First-principles data

* D022 niobium trialuminide, ε_biax = -2.4% in the (110) plane, all other strains zero: MACE-MPA-0 (machine-learned potential) (remark: without LO-TO splitting) maximum zone-center phonon frequency (no LO-TO splitting) 420 cm-1
* Hf6PtAl2 [P-62m]: DFT-r2SCAN (remark: without LO-TO splitting) maximum zone-center phonon frequency (no LO-TO splitting) 318 cm-1
* PbLa2TiO6 [R-3]: DFT-r2SCAN (remark: without LO-TO splitting) maximum zone-center phonon frequency (no LO-TO splitting) 652 cm-1
* Na2GeTeO6 [R-3]: DFT-r2SCAN (remark: without LO-TO splitting) maximum zone-center phonon frequency (no LO-TO splitting) 835 cm-1
* InGaSe2Te [Cm], biaxially strained by -0.75% in the (001) plane: PET-OMat-S+D3(BJ) (machine-learned potential) (remark: without LO-TO splitting) maximum zone-center phonon frequency (no LO-TO splitting) 289 cm-1
* CsAgH3 [I4/mmm]: DFT-r2SCAN (remark: without LO-TO splitting) maximum zone-center phonon frequency (no LO-TO splitting) 1771 cm-1
* Ag5Sn [C2], biaxially strained by -1% in the (100) plane: DFT-r2SCAN (remark: without LO-TO splitting) maximum zone-center phonon frequency (no LO-TO splitting) 160 cm-1
* Rb2LiIrBr6 [P-3m1], with the lattice vectors of Cs2LiIrBr6: DFT-r2SCAN (remark: without LO-TO splitting) maximum zone-center phonon frequency (no LO-TO splitting) 266 cm-1
* Mg3Lu [Fm-3m]: DFT-HSE06 (remark: without LO-TO splitting) maximum zone-center phonon frequency (no LO-TO splitting) 237 cm-1
* BaAg2Si2 [I4/mmm], biaxially strained by +2% in the (110) plane: DFT-r2SCAN (remark: without LO-TO splitting) maximum zone-center phonon frequency (no LO-TO splitting) 334 cm-1
* YLu3C2F4 [Cm]: DFT-r2SCAN (remark: without LO-TO splitting) maximum zone-center phonon frequency (no LO-TO splitting) 616 cm-1
* hafnium diantimonide [I4/mcm]: HSEsol (remark: without LO-TO splitting) maximum zone-center phonon frequency (no LO-TO splitting) 213 cm-1
* ZrCuAl2 [Cmcm]: PET-OMat-S (machine-learned potential) (remark: without LO-TO splitting) maximum zone-center phonon frequency (no LO-TO splitting) 378 cm-1
* InGa3AsSb3 [Cm], at 3 GPa: PET-MAD-S 1.6 (machine-learned potential) (remark: without LO-TO splitting) maximum zone-center phonon frequency (no LO-TO splitting) 187 cm-1
* Al6Si5 [R-3c], biaxially strained by -1.6% in the (0001) plane: MACE-MPA-0 (machine-learned potential) (remark: without LO-TO splitting) maximum zone-center phonon frequency (no LO-TO splitting) 383 cm-1
* LaCu2HgSi [I4mm]: DFT-HSE06 (remark: without LO-TO splitting) maximum zone-center phonon frequency (no LO-TO splitting) 301 cm-1
* YSc6InN8 [Cmmm]: DFT-PBEsol (remark: without LO-TO splitting) maximum zone-center phonon frequency (no LO-TO splitting) 650 cm-1
* K2ScBO4 [I-4]: SevenNet-0 (machine-learned potential) (remark: without LO-TO splitting) maximum zone-center phonon frequency (no LO-TO splitting) 870 cm-1
* V10InGa [C2/m], -2% biaxial strain in the (100) plane: PET-OMAD-S (machine-learned potential) (remark: without LO-TO splitting) maximum zone-center phonon frequency (no LO-TO splitting) 322 cm-1
* V2GaC [P63/mmc], ε_[11-20] = +1.2%, uniaxial: DFT-PBEsol (remark: without LO-TO splitting) maximum zone-center phonon frequency (no LO-TO splitting) 727 cm-1
* FrRbAg2Te2 [P-3m1], with the lattice vectors of FrKAg2Te2: DFT-HSE06 (remark: without LO-TO splitting) maximum zone-center phonon frequency (no LO-TO splitting) 131 cm-1
* Ti4Se5Te3 [P3m1]: rVV10 (remark: without LO-TO splitting) maximum zone-center phonon frequency (no LO-TO splitting) 284 cm-1
* CsLaHgBr6 [P312], at 1 GPa: DFT-r2SCAN (remark: without LO-TO splitting) maximum zone-center phonon frequency (no LO-TO splitting) 171 cm-1
* Pb5SSeTe3 [R3m]: PET-MAD-S 1.6 (machine-learned potential) (remark: without LO-TO splitting) maximum zone-center phonon frequency (no LO-TO splitting) 206 cm-1